Relaxed structures from a DFT study of interstitial O near the interface of amorphous HfO2 on amorphous Al2O3

They can include metastable forms and reference structures, such as a clean host or a free molecule. Learned potentials proposed many of the starting structures, and made any amorphous part.

A periodic cell (Al52Hf40O159, charge +1, net moment 1 μB), relaxed in r2SCAN:
251
Lattice="11 0 0 0 11 0 0 0 23.3476" pbc="T T T"
Al 3.309 7.166 0.03
O 0.756 4.516 0.161
Hf 0.054 6.556 0.249
Hf 4.699 2.29 0.444
Hf 1.198 9.498 0.36
O 9.672 3.084 0.524
O 3.757 5.459 0.546
O 2.423 0.166 0.561
O 7.125 7.263 0.642
Hf 8.177 1.838 0.817
Hf 4.525 9.993 0.993
Hf 8.084 8.943 1.11
O 1.754 7.601 1.177
O 10.075 8.238 1.171
O 4.427 7.834 1.338
O 8.602 10.978 1.493
O 7.483 4.978 1.599
O 0.983 1.934 1.687
Hf 5.362 5.821 1.849
O 6.324 9.823 1.826
O 5.071 3.76 1.949
O 4.418 1.154 2.023
O 10.194 5.654 2.035
Hf 0.075 3.767 2.152
O 0.913 9.829 2.385
O 7.075 1.77 2.628
O 3.466 9.941 2.692
Hf 2.344 0.717 2.764
O 1.658 4.398 3.034
Hf 2.907 8.003 3.073
Hf 10.688 8.284 3.171
O 8.45 9.02 3.192
Hf 8.438 5.26 3.336
O 3.927 6.292 3.34
Hf 7.383 10.894 3.38
O 9.548 3.483 3.55
O 6.608 6.462 3.515
Hf 5.272 2.636 3.652
O 1.213 7.126 3.698
O 3.452 1.845 4.129
O 9.431 6.947 4.221
O 7.078 3.97 4.35
O 1.236 0.856 4.443
O 8.967 0.554 4.494
O 4.486 4.236 4.585
Hf 2.568 5.185 4.588
Hf 7.47 7.929 4.751
O 6.389 9.749 4.776
Hf 8.385 2.505 5.046
O 3.19 8.475 4.989
O 10.783 9.13 4.995
O 6.444 1.548 5.125
Hf 10.755 0.089 5.483
O 1.861 3.54 5.568
Hf 5.705 5.555 5.589
O 7.745 6.034 5.776
O 5.743 7.573 5.86
O 4.135 0.234 6.037
Hf 4.617 9.269 6.022
Hf 2.607 1.647 6.08
O 1.308 6.075 6.067
O 10.273 2.082 6.199
O 10.027 5.106 6.186
Hf 10.466 7.182 6.156
O 8.599 8.556 6.274
O 3.806 5.796 6.512
O 1.407 0.029 6.834
O 4.291 2.779 6.894
O 8.095 3.179 6.911
Hf 0.625 4.156 7.031
Hf 5.629 1.216 7.113
O 0.853 8.194 7.381
O 9.894 10.618 7.423
O 7.723 0.816 7.455
O 6.256 5.017 7.492
Hf 8.356 5.098 7.514
Hf 7.906 9.834 7.582
Hf 2.554 6.953 7.654
O 5.858 10.121 7.678
O 1.577 2.459 7.844
O 3.667 8.715 7.845
O 9.512 6.857 7.97
Hf 9.397 1.796 8.076
O 1.463 5.376 8.437
Hf 0.666 9.967 8.363
O 10.028 3.847 8.457
Hf 4.797 4.047 8.483
O 3.811 0.802 8.622
O 5.928 2.333 8.8
O 4.072 5.945 9.26
O 10.982 0.83 9.376
O 8.387 9.28 9.383
Hf 4.278 9.976 9.405
Hf 2.213 1.689 9.607
O 3.191 3.547 9.68
O 8.153 5.417 9.708
O 2.125 10.363 9.771
Hf 9.497 7.431 9.906
O 8.829 2.189 9.996
O 2.244 7.354 9.99
O 5.78 8.495 9.986
O 0 8.731 9.963
Hf 2.194 5.26 10.308
O 5.867 0.018 10.388
O 5.738 4.07 10.449
Hf 9.677 3.998 10.531
O 0.823 3.766 10.557
Hf 5.628 1.991 10.804
Hf 4.5 7.181 10.841
O 10.539 6.043 10.978
Al 6.972 5.084 11.105
Hf 7.213 9.636 11.061
O 3.759 1.567 11.236
Hf 10.206 0.806 11.298
O 3.67 9.013 11.254
Hf 1.564 8.933 11.393
O 8.421 7.921 11.521
O 1.313 1.434 11.589
O 8.268 0.256 11.768
O 6.247 6.527 11.868
O 3.248 5.965 12.017
O 10.195 2.682 12.093
O 8.299 4.433 12.058
O 10.988 10.115 12.135
Al 0.909 3.151 12.231
Al 2.781 1.21 12.711
O 6.484 2.032 12.659
Al 10.777 6.276 12.747
O 1.137 7.447 12.826
O 5.846 4.314 13.015
Al 7.49 7.353 12.966
O 6.804 9.102 12.993
O 0.653 4.763 13.077
O 2.136 10.453 13.215
Al 8.124 1.324 13.314
O 2.26 2.899 13.376
O 9.106 6.332 13.537
O 4.26 0.627 13.636
Al 2.753 6.61 13.635
O 9.827 0.74 13.685
Al 8.479 4.563 13.912
Al 0.342 10.676 13.896
O 3.551 8.197 13.995
O 6.621 4.644 14.073
Al 5.626 1.546 14.169
O 8.627 2.822 14.26
Al 3.586 10.017 14.266
O 7.026 0.487 14.532
O 4.362 5.877 14.518
Al 1.521 4.085 14.679
O 6.757 7.27 14.704
Al 6.829 9.727 14.662
O 0.862 1.203 14.905
Al 10.211 2.11 14.92
Al 4.9 7.546 15.035
O 1.938 5.835 15.071
O 10.817 9.629 15.218
O 10.82 3.814 15.323
Al 5.223 4.579 15.26
O 5.185 9.491 15.304
O 5.209 2.776 15.405
O 8.213 9.164 15.608
O 8.411 5.194 15.771
O 3.079 10.812 15.78
Al 8.196 7.288 15.888
Al 2.198 1.344 16.046
O 2.415 3.21 15.994
O 9.97 7.068 16.207
O 9.628 1.206 16.32
Al 10.234 5.18 16.435
Al 9.309 10.402 16.358
Al 0.047 8.444 16.511
O 4.31 7.35 16.694
Al 2.258 6.25 16.82
O 5.825 4.876 16.922
Al 4.337 10.294 17.02
Al 5.506 2.375 17.195
O 1.617 7.913 17.157
Al 7.634 4.653 17.326
O 5.301 0.707 17.366
O 7.242 2.841 17.361
O 0.714 5.49 17.355
O 7.347 7.154 17.48
Al 8.506 1.643 17.574
O 10.335 9.683 17.638
O 8.006 10.963 17.612
O 2.486 1.552 17.753
Al 2.531 3.388 17.798
Al 5.609 7.617 17.834
O 9.565 4.368 17.923
O 3.195 5.172 17.899
O 5.517 9.331 18.048
O 2.946 10.069 18.207
O 4.404 3.158 18.438
Al 4.9 4.975 18.5
Al 2.112 8.652 18.695
Al 6.864 10.25 18.71
O 1.157 3.542 18.957
Al 0.146 5.051 19.04
O 9.129 2.047 19.142
O 7.607 5.12 19.071
O 5.32 6.584 19.201
Al 10.688 10.371 19.24
Al 2.683 0.506 19.261
Al 8.008 6.964 19.277
O 9.734 6.859 19.5
O 7.652 8.853 19.512
O 0.851 0.631 19.554
Al 8.809 3.836 19.591
O 0.673 8.982 19.681
O 1.122 6.255 19.965
O 3.063 7.921 19.954
O 6.709 0.43 20.103
Al 0.99 2.303 20.208
O 2.743 1.991 20.301
O 5.354 4.439 20.296
Al 3.973 3.206 20.413
O 9.45 10.775 20.402
Al 8.27 1.278 20.547
O 10.258 4.232 20.548
Al 0.002 7.551 20.462
O 3.786 10.649 20.545
Al 2.691 6.314 20.791
O 7.838 3.044 20.874
Al 5.726 6.1 21.009
O 7.278 6.977 21.019
O 2.983 4.536 21.134
Al 7.258 8.72 21.228
Al 3.983 8.895 21.152
Al 5.29 0.309 21.267
O 5.072 2.244 21.436
O 5.67 9.377 21.549
Al 6.388 3.496 21.662
O 4.325 6.975 21.735
O 0.476 2.417 21.92
Al 9.552 10.626 22.149
O 0.062 8.086 22.173
O 8.487 1.012 22.323
Al 10.375 3.875 22.358
O 6.389 5.105 22.437
O 1.94 6.354 22.436
O 8.396 9.308 22.456
O 9.447 5.545 22.734
O 3.117 8.976 22.791
Al 2.51 4.57 22.913
O 0.088 10.957 22.904
O 5.179 0.394 23.049
O 2.829 2.804 23.243
Al 1.349 1.555 23.294
O 6.63 2.728 23.312
Al 7.781 5.739 23.341

A periodic cell (Al52Hf40O159), relaxed in r2SCAN:
251
Lattice="11 0 0 0 11 0 0 0 23.3476" pbc="T T T"
Al 3.316 7.151 0.005
O 0.774 4.502 0.154
Hf 0.06 6.537 0.227
Hf 1.186 9.473 0.345
Hf 4.705 2.308 0.445
O 9.69 3.067 0.518
O 3.772 5.44 0.508
O 2.423 0.139 0.561
O 7.125 7.238 0.641
Hf 8.174 1.844 0.817
Hf 4.497 9.987 0.961
O 10.057 8.216 1.133
Hf 8.065 8.933 1.065
O 1.757 7.571 1.154
O 4.418 7.821 1.321
O 8.595 10.973 1.468
O 7.493 4.933 1.562
O 0.998 1.919 1.691
Hf 5.345 5.821 1.849
O 6.31 9.825 1.763
O 4.395 1.175 2.028
O 5.064 3.767 1.967
O 10.211 5.647 2.02
Hf 0.076 3.752 2.152
O 0.908 9.763 2.376
O 7.048 1.748 2.612
O 3.467 9.928 2.677
Hf 2.344 0.705 2.786
O 1.645 4.35 3.07
Hf 2.87 7.989 3.054
Hf 10.648 8.228 3.134
O 8.416 8.989 3.148
Hf 8.406 5.218 3.304
O 3.881 6.265 3.314
Hf 7.361 10.865 3.347
O 9.533 3.449 3.521
O 6.593 6.42 3.47
Hf 5.246 2.621 3.658
O 1.183 7.089 3.674
O 3.43 1.841 4.153
O 9.37 6.899 4.195
O 7.066 3.944 4.324
O 8.933 0.528 4.476
O 1.226 0.817 4.455
O 4.458 4.21 4.63
Hf 2.542 5.174 4.62
Hf 7.402 7.894 4.703
O 6.312 9.714 4.688
O 10.738 9.093 4.942
Hf 8.353 2.482 5.033
O 3.118 8.482 4.966
O 6.407 1.528 5.12
Hf 10.72 0.042 5.471
O 1.838 3.515 5.629
Hf 5.637 5.516 5.689
O 7.666 6.032 5.816
O 5.684 7.546 5.805
O 4.094 0.208 6.005
O 1.231 6.064 6.047
Hf 4.576 9.239 5.991
Hf 2.575 1.629 6.138
Hf 10.421 7.167 6.108
O 10.21 2.038 6.215
O 9.991 5.045 6.177
O 8.522 8.545 6.198
O 3.726 5.894 6.439
O 1.344 0.028 6.868
O 8.025 3.167 6.879
O 4.237 2.743 7.01
Hf 5.58 1.17 7.097
Hf 0.573 4.102 7.078
O 0.812 8.23 7.325
O 9.847 10.518 7.322
O 7.675 0.769 7.473
Hf 8.345 5.081 7.508
O 6.166 4.963 7.565
Hf 2.443 6.981 7.601
Hf 7.893 9.781 7.566
O 5.843 10.042 7.628
O 3.65 8.663 7.822
O 1.544 2.373 7.937
O 9.529 6.907 7.882
Hf 9.319 1.806 8.073
O 1.471 5.336 8.394
Hf 0.564 9.946 8.4
O 10.001 3.758 8.481
O 3.852 0.654 8.571
O 5.953 2.267 8.767
Hf 4.891 3.978 8.79
O 10.588 0.679 9.361
O 4.124 5.909 9.412
O 8.361 9.235 9.377
Hf 4.287 9.856 9.399
O 8.279 5.519 9.535
Hf 2.413 1.611 9.697
O 3.069 3.592 9.682
O 2.057 10.371 9.792
O 8.368 2.396 9.881
O 2.032 7.34 9.856
Hf 9.346 7.356 9.88
O 5.812 8.409 10.031
O 10.941 8.693 9.993
Hf 2.103 5.299 10.309
O 5.874 10.943 10.35
Hf 6.54 1.847 10.627
Hf 9.418 4.162 10.605
O 5.828 3.854 10.68
O 0.607 4.038 10.688
Hf 4.66 7.043 10.964
O 3.95 1.747 11.073
O 10.334 6.126 11.109
Hf 7.207 9.573 11.086
O 3.63 8.854 11.161
Hf 10.278 0.693 11.327
O 1.207 1.551 11.407
O 8.226 7.805 11.487
Hf 1.543 8.908 11.463
O 8.2 0.35 11.644
O 9.967 2.591 11.973
O 3.138 5.986 11.992
Al 0.672 3.159 12.206
O 8.174 4.5 12.17
O 6.064 6.268 12.161
O 10.943 10.04 12.181
Al 6.303 4.34 12.373
O 6.802 2.279 12.635
Al 3.541 2.232 12.705
Al 10.644 6.304 12.849
O 1.093 7.374 12.841
Al 7.394 7.223 12.994
O 6.767 9.071 12.994
O 2.071 10.121 13.242
Al 8.294 1.449 13.331
O 2.113 3.143 13.257
O 4.76 3.391 13.308
O 0.247 4.695 13.27
O 4.296 0.781 13.534
Al 2.75 6.656 13.627
O 9.914 0.73 13.694
O 9.004 6.453 13.685
O 3.662 8.193 13.912
Al 0.45 10.652 13.929
Al 5.71 1.768 14.053
O 6.695 4.603 14.144
Al 8.439 4.589 14.062
Al 3.618 10.103 14.137
O 7.063 0.559 14.398
O 8.819 2.865 14.363
O 4.327 5.839 14.487
Al 6.846 9.803 14.622
Al 1.465 4.16 14.692
O 6.732 7.287 14.755
O 0.955 1.229 14.879
Al 10.33 2.102 15.019
Al 5.18 4.355 14.993
Al 4.932 7.502 14.98
O 1.927 5.893 15.053
O 5.206 9.56 15.274
O 10.844 9.663 15.27
O 5.304 2.593 15.594
O 10.941 3.754 15.584
O 8.229 9.201 15.566
O 3.202 10.909 15.701
Al 8.247 7.306 15.817
O 2.544 3.274 15.899
O 8.535 5.183 15.89
Al 2.321 1.418 15.958
O 10.016 7.092 16.242
O 9.722 1.181 16.376
Al 9.328 10.395 16.369
Al 10.299 5.213 16.536
Al 0.079 8.464 16.54
O 4.245 7.306 16.628
O 5.766 4.863 16.847
Al 2.391 6.321 16.792
Al 4.383 10.297 16.95
O 1.659 7.954 17.156
Al 5.588 2.299 17.301
Al 7.499 4.707 17.259
O 7.307 2.869 17.445
O 0.829 5.559 17.374
O 7.361 7.148 17.421
O 8.003 0.003 17.58
Al 8.575 1.657 17.59
O 5.397 0.619 17.65
O 2.557 1.592 17.68
Al 2.6 3.417 17.733
Al 5.61 7.564 17.741
O 10.323 9.666 17.673
O 3.222 5.178 17.909
O 5.487 9.258 17.947
O 9.778 4.42 18.075
O 2.966 10.104 18.133
Al 4.918 4.957 18.446
O 4.436 3.144 18.454
Al 6.72 10.37 18.601
Al 2.151 8.695 18.682
O 1.265 3.537 18.947
Al 0.269 5.021 19.049
O 7.698 5.156 18.996
O 5.344 6.567 19.138
Al 2.719 0.537 19.191
O 9.203 2.053 19.158
Al 8.004 7.072 19.215
Al 10.712 10.389 19.24
O 7.559 8.946 19.431
O 0.883 0.661 19.485
O 9.7 7.041 19.541
Al 8.885 3.861 19.581
O 0.741 9.034 19.7
O 3.101 7.925 19.915
O 1.122 6.288 19.976
O 6.723 0.457 20.121
Al 1.02 2.3 20.2
O 2.776 1.98 20.287
O 5.399 4.449 20.259
Al 4.001 3.212 20.376
O 9.485 10.788 20.413
Al 8.292 1.29 20.536
Al 0.024 7.608 20.462
O 3.805 10.649 20.494
O 10.342 4.22 20.576
O 7.874 3.073 20.849
Al 2.714 6.322 20.766
O 7.262 7.039 20.95
Al 5.751 6.116 20.963
O 3.008 4.537 21.103
Al 7.247 8.788 21.149
Al 3.996 8.902 21.132
Al 5.291 0.333 21.259
O 5.088 2.266 21.422
Al 6.413 3.507 21.635
O 5.662 9.403 21.573
O 4.338 6.972 21.702
O 0.508 2.386 21.918
O 0.108 8.111 22.182
Al 9.55 10.64 22.157
O 8.493 1.033 22.318
Al 10.405 3.85 22.361
O 6.425 5.123 22.387
O 1.953 6.338 22.411
O 8.387 9.318 22.418
O 9.457 5.535 22.722
O 3.115 8.963 22.765
Al 2.52 4.558 22.881
O 0.082 10.956 22.925
O 5.14 0.419 23.039
O 2.837 2.795 23.228
Al 1.361 1.53 23.299
O 6.637 2.742 23.297
Al 7.792 5.727 23.33

A periodic cell (Al52Hf40O159, charge +2), relaxed in r2SCAN:
251
Lattice="11 0 0 0 11 0 0 0 23.3476" pbc="T T T"
Al 3.299 7.176 0.059
O 0.745 4.52 0.155
Hf 0.044 6.565 0.244
Hf 4.697 2.279 0.437
Hf 1.2 9.513 0.369
O 9.662 3.092 0.526
O 2.422 0.178 0.557
O 3.741 5.471 0.57
O 7.115 7.288 0.604
Hf 8.174 1.838 0.816
Hf 4.527 10 1.018
Hf 8.086 8.952 1.128
O 1.735 7.617 1.205
O 10.07 8.243 1.169
O 4.423 7.837 1.365
O 8.592 10.979 1.487
O 7.477 5.014 1.601
O 0.972 1.944 1.677
Hf 5.371 5.821 1.845
O 5.069 3.754 1.935
O 6.318 9.82 1.858
O 4.428 1.137 2.013
O 10.197 5.667 2.035
Hf 0.067 3.775 2.142
O 0.891 9.866 2.378
O 7.085 1.778 2.63
O 3.445 9.941 2.705
Hf 2.332 0.721 2.752
O 1.665 4.408 3.015
Hf 2.929 7.999 3.108
Hf 10.71 8.284 3.159
O 8.458 9.037 3.202
Hf 8.445 5.285 3.347
O 3.95 6.292 3.37
Hf 7.374 10.9 3.394
O 9.547 3.501 3.545
O 6.61 6.487 3.509
Hf 5.276 2.639 3.639
O 1.23 7.128 3.736
O 3.466 1.823 4.119
O 9.456 6.97 4.208
O 7.062 3.97 4.33
O 1.228 0.865 4.423
O 8.973 0.553 4.487
O 4.485 4.237 4.575
Hf 2.57 5.16 4.568
Hf 7.503 7.943 4.761
O 6.412 9.76 4.827
Hf 8.402 2.505 5.018
O 3.239 8.454 5.023
O 10.813 9.127 4.992
O 6.444 1.543 5.105
Hf 10.762 0.089 5.472
O 1.84 3.532 5.542
Hf 5.753 5.558 5.531
O 7.796 6.004 5.692
O 5.771 7.557 5.884
O 4.106 0.221 6.122
Hf 2.591 1.648 6.05
O 1.409 6.081 6.106
Hf 10.556 7.199 6.141
Hf 4.646 9.264 6.075
O 10.307 2.077 6.176
O 10.11 5.134 6.164
O 8.624 8.557 6.283
O 3.891 5.645 6.674
O 1.414 0.032 6.819
O 4.248 2.763 6.819
O 8.157 3.2 6.866
Hf 5.645 1.25 7.079
Hf 0.674 4.157 7.052
O 7.74 0.843 7.422
O 6.336 5.038 7.442
O 0.915 8.198 7.396
O 9.91 10.636 7.423
Hf 8.422 5.114 7.469
Hf 7.922 9.858 7.567
Hf 2.598 6.955 7.723
O 5.877 10.158 7.713
O 1.63 2.456 7.866
O 9.574 6.873 7.94
O 3.709 8.715 7.896
Hf 9.421 1.804 8.046
Hf 4.723 4.2 8.27
O 10.062 3.859 8.441
Hf 0.686 9.983 8.359
O 1.544 5.329 8.473
O 5.976 2.523 8.618
O 3.989 0.953 8.853
O 4.081 5.986 9.283
O 0.013 0.838 9.384
O 8.391 9.302 9.371
Hf 4.316 10.018 9.462
O 8.186 5.449 9.639
Hf 2.151 1.694 9.699
O 3.356 3.481 9.721
O 2.157 10.413 9.731
Hf 9.511 7.438 9.884
O 0.018 8.737 9.945
O 8.885 2.179 9.969
O 2.23 7.32 10.025
O 5.772 8.541 10.028
Hf 2.264 5.213 10.347
O 5.713 4.132 10.436
O 5.882 0.107 10.453
Hf 5.305 2.107 10.471
O 0.91 3.687 10.546
Hf 9.679 3.999 10.514
Hf 4.503 7.201 10.882
Al 6.988 5.129 10.98
O 10.527 6.017 10.959
Hf 7.22 9.681 11.05
Hf 10.179 0.825 11.296
O 3.614 1.498 11.325
O 3.645 9.026 11.264
Hf 1.536 8.922 11.411
O 8.42 7.92 11.488
O 1.216 1.407 11.682
O 8.242 0.287 11.787
O 6.241 6.497 11.85
O 8.251 4.432 11.981
O 3.254 5.959 12.042
O 10.158 2.721 12.093
O 10.931 10.091 12.12
O 6.661 2.255 12.334
Al 0.874 3.152 12.258
Al 10.728 6.258 12.736
Al 2.712 1.217 12.812
O 1.096 7.439 12.827
Al 7.483 7.33 12.925
O 6.8 9.076 12.961
O 0.646 4.775 13.061
O 2.089 10.411 13.192
Al 8.088 1.321 13.308
O 5.877 2.877 13.274
O 2.212 2.913 13.411
O 9.033 6.289 13.502
O 9.784 0.729 13.683
Al 2.723 6.587 13.654
O 4.151 0.682 13.814
O 6.426 4.303 13.821
Al 8.302 4.513 13.852
Al 0.287 10.645 13.875
O 3.509 8.175 13.996
O 8.578 2.801 14.243
Al 3.495 9.976 14.258
O 6.913 0.529 14.429
O 4.348 5.899 14.545
Al 6.808 9.75 14.59
Al 1.477 4.054 14.695
O 6.73 7.21 14.672
O 0.83 1.159 14.885
Al 5.365 1.319 14.89
Al 10.174 2.102 14.896
Al 4.888 7.56 15.031
O 1.907 5.8 15.086
Al 5.286 4.634 15.223
O 5.164 9.512 15.228
O 10.761 9.611 15.214
O 10.765 3.8 15.291
O 5.008 2.932 15.573
O 8.156 9.182 15.575
O 8.31 5.173 15.728
O 2.915 10.643 15.807
Al 8.151 7.278 15.862
O 2.265 3.136 16.038
Al 2.129 1.259 16.077
O 9.925 7.041 16.168
O 9.59 1.203 16.304
Al 9.281 10.395 16.335
Al 10.152 5.138 16.395
Al 0.003 8.42 16.502
O 5.2 0.778 16.686
O 4.373 7.525 16.718
Al 2.128 6.19 16.832
O 5.831 4.947 16.936
Al 4.304 10.197 16.941
Al 5.419 2.435 17.246
O 1.579 7.881 17.159
Al 7.602 4.624 17.324
O 7.162 2.803 17.405
O 0.609 5.459 17.365
O 7.372 7.218 17.496
Al 8.493 1.659 17.575
O 10.287 9.665 17.631
O 7.976 10.979 17.609
O 2.549 1.496 17.77
Al 2.5 3.349 17.8
O 9.458 4.287 17.85
O 3.168 5.169 17.86
Al 5.658 7.717 17.866
O 5.589 9.475 18.046
O 2.999 10.038 18.238
O 4.366 3.155 18.486
Al 4.876 5.038 18.489
Al 2.12 8.626 18.685
Al 7.003 10.19 18.796
O 1.13 3.53 18.954
O 9.124 2.037 19.146
Al 0.121 5.06 19.07
O 7.591 5.121 19.069
O 5.325 6.643 19.205
Al 10.674 10.356 19.228
Al 2.672 0.475 19.297
Al 8.028 6.922 19.284
O 0.84 0.616 19.541
O 9.764 6.782 19.477
Al 8.782 3.824 19.576
O 7.717 8.797 19.574
O 0.663 8.966 19.65
O 1.138 6.244 19.967
O 3.049 7.922 19.976
O 6.704 0.442 20.079
Al 0.97 2.291 20.207
O 2.721 1.985 20.314
O 5.323 4.468 20.284
Al 3.945 3.216 20.431
O 9.432 10.765 20.388
O 10.23 4.226 20.532
Al 0.006 7.537 20.451
Al 8.266 1.289 20.552
O 3.779 10.648 20.573
Al 2.688 6.321 20.821
O 7.811 3.045 20.861
Al 5.714 6.102 21.018
O 7.297 6.928 21.044
O 2.966 4.542 21.156
Al 3.983 8.888 21.17
Al 5.296 0.297 21.27
Al 7.27 8.662 21.288
O 5.062 2.246 21.43
O 5.686 9.364 21.513
Al 6.372 3.499 21.665
O 4.322 6.981 21.754
O 0.457 2.422 21.916
Al 9.552 10.623 22.141
O 0.043 8.079 22.155
O 8.494 1.016 22.315
Al 10.361 3.881 22.356
O 6.356 5.098 22.454
O 1.934 6.37 22.458
O 8.403 9.312 22.472
O 9.438 5.544 22.729
O 3.124 8.98 22.813
Al 2.503 4.576 22.936
O 0.093 10.956 22.884
O 5.194 0.378 23.047
O 2.825 2.808 23.245
Al 1.344 1.564 23.286
O 6.628 2.72 23.306
Al 7.768 5.752 23.325
